Calculated properties

When missing O atom with 2 H atoms added, near the boundary of amorphous La2O3 on amorphous SiO2 (depth in a-SiO2 = 1.6 Å, relative to interface 1) is calculated with DFT-r2SCAN (remark: one site in one model; a metastable level in HSE06; the passivant doesn't stay bonded at the defect; its depth differs with its charge; the same calculation in HSE06 missed its lab check), the Et − Ev (+2/+1), a-La2O3 is 3.68 eV.